DFT results

At the DFT (PBE) level, RbWF6 in P42/mcm shows a heat of formation of -2.74 eV per atom. Experiment gives RbWF6 (phase not stated) a formation enthalpy of -2236 kJ/mol (single crystal).

At the r2SCAN meta-GGA level, orthorhombic CuGe4P3 in Pmm2 shows a heat of formation of -0.09 eV per atom.

At the r2SCAN meta-GGA level, Ba2La4CuPtO10 in Cmmm shows a heat of formation of -2.89 eV per atom.

According to r2SCAN meta-GGA, tetragonal TiHg in P4/mmm (non-spin-polarized) has a heat of formation of -0.05 eV per atom.

According to DFT (PBE), tetragonal Mo4BeB3 in I4/mcm has a heat of formation of -0.35 eV per atom.

At the HSEsol level, trigonal MgAl2Se4 in P3m1 shows a heat of formation of -1.10 eV per atom.

According to DFT (PBE), hexagonal Co6AlGe6 in P6/mmm has a heat of formation of -0.13 eV per atom.

At the r²SCAN+U level, monoclinic Ac2NiVO6 in C2/m shows a heat of formation of -3.00 eV per atom.

At the PBE0 level, orthorhombic magnesium orthoborate (Mg3(BO3)2) in Pnnm shows a heat of formation of -2.76 eV per atom.

According to r2SCAN meta-GGA, BaHg2InTe4 in P222 has a heat of formation of -0.76 eV per atom.

At the DFT (PBE) level, orthorhombic BaY3O5 in Cmcm shows a heat of formation of -3.15 eV per atom.

According to PBE0, monoclinic aluminum oxyhydroxide (AlO(OH)) in Cm has a heat of formation of -2.38 eV per atom. Measurements on AlO(OH) (boehmite, Cmcm) find a formation enthalpy of -987.4 kJ/mol, or -2.558 eV/atom (298 K).

At the r²SCAN+U level, triclinic CrV(PO4)2F2 in P-1 shows a heat of formation of -2.48 eV per atom.

According to r2SCAN meta-GGA, monoclinic Sr2LuPaO6 in P2_1/c has a heat of formation of -3.58 eV per atom.

According to r2SCAN meta-GGA, cubic Ba2TaMoO6 in Fm-3m has a heat of formation of -2.99 eV per atom.

At the r2SCAN meta-GGA level, hexagonal NaTl3 in P6_3/mmc shows a heat of formation of -0.10 eV per atom.